Computed values

FeCrSi₂ [P2₁], uniaxial [100] strain of +1.5% by GGA-PBEsol -> calculated Eg 0.00 eV